First-principles data

compound, method, remark, ΔHf for q = 0 with α-Mn as the reservoir [eV]
Mn adsorbed on free-standing single-layer 2H-WSe2, HSE06, a hybrid suits the metal reservoir poorly; not checked against measurements, 2.15